First-principles data

compound & symmetry & case & functional & remark & result & observed \\
\hline
Mo3Mg2SrO12(10-14) slab & R-3c & - & r2SCAN & - & ionization potential (IP) 7.43 eV & - \\
ReB3 (rhenium triboride) & P-6m2 & - & PBEsol & - & calculated band gap 0.00 eV & - \\
Mo4Ta2C3N3 & Cm & - & r2SCAN & - & mean atomic volume 10.3 Å3/atom & - \\
Nb2Zn5Al & P4/mmm & - & r2SCAN & - & crystal density 7.50 g cm⁻³; energy above the convex hull of competing phases -5 meV per atom; cohesive energy (E_coh) 3.25 eV per atom; density of states at the Fermi level 0.27 per eV per atom & - \\
InSbS & C2/m & - & AMSET without the carriers' screening of phonons (r2SCAN's bands fitted to HSE06's, with spin-orbit coupling) & - & hole mobility at 600 K (AMSET) 19 cm2/V·s; AMSET-predicted Seebeck coefficient α at nh = 10¹⁹ cm⁻³ and T = 600 K 371 μV K⁻¹; AMSET hole mobility along the second-best axis at 600 K 9 cm2/V·s; polar optical phonon scattering rate of holes in the pure crystal at 600 K 111.9 per ps; ratio of POP to total scattering rate for holes in the pristine crystal at T = 600 K 79 %; AMSET electrical conductivity at 600 K for a hole concentration of 10¹⁹ cm⁻³ 25 S/cm & - \\
Ga12ZnRb4Sb4P6(211) slab & I-43m & - & r2SCAN & may be polar & γ_surf 0.68 J m-2 & - \\
ordered Ge0.75Si0.25O2 & Immm & carriers: electrons & PBEsol, with HSE06's band energies & - & mobility of electrons along the most favourable axis, calculated with full matrix elements 440 cm2/V·s; electron weighted mobility μw (mobility × DOS mass^(3/2)) 64 cm2/V·s; momentum relaxation time τm of electrons 66 fs; absolute value of the Seebeck coefficient S at n = 10¹⁸ cm⁻³ (n-type, same model) 290 μV K⁻¹; acoustic phonon contribution to electron resistivity (to the nearest 5%) 5 %; conduction-band density-of-states mass from the HSE06 band structure 0.32 m0 & - \\
zinc-blende GeC & F-43m & no spin & r2SCAN & - & calculated smallest valence-to-conduction band separation at the same k-point 3.66 eV & - \\
Fe3Al & Fm-3m & - & r2SCAN & - & magnetic moment 1.86 μB per atom & saturation moment per atom = 1.3 μB \\
Al2CO (aluminum monoxycarbide) & I-42d & (110) face & r2SCAN+rVV10 & - & ionization potential (IP) 5.14 eV & - \\
ferroelectric orthorhombic hafnium oxide & - & - & HSE06 with spin-orbit coupling & - & CBM spin splitting (HSE06) 77 meV; bandgap calculated using HSE06 with SOC 6.04 eV; HSE06 VB-edge uniaxial spin fraction 100 %; spin splitting at the top of the valence band with the HSE06 hybrid functional 0.000 meV; coefficient of the k-linear term in the valence-band-edge spin splitting calculated with HSE06 0.09 eV Å; Eg^dir − Eg (HSE06+SOC) 0.33 eV & HfO2 (monoclinic, P21/c): band gap = 5.7 eV \\
TiFeGdPbO6 & Pc & - & r2SCAN & - & B0 182 GPa & - \\